Calculated properties

- rhombohedral sodium azide: r2SCAN (remark: without LO-TO splitting) highest phonon wavenumber at q = 0 (without LO–TO splitting) 2195 1/cm
- KPaO3 (Pnma): r²SCAN+rVV10 (remark: without LO-TO splitting) highest phonon wavenumber at q = 0 (without LO–TO splitting) 826 1/cm